DFT results

r2SCAN run on VCuZn in Cmme finished: magnitude of CQ(Cu) = 5.76 MHz, max. NQR freq. (Cu) = 2.89 MHz, electric field gradient Vzz at Zn = 1.42 ×10²¹ V/m², Zn quadrupolar asymmetry parameter ηQ = 0.69, magnitude of CQ(Zn) = 4.20 MHz, max. NQR freq. (Zn) = 1.17 MHz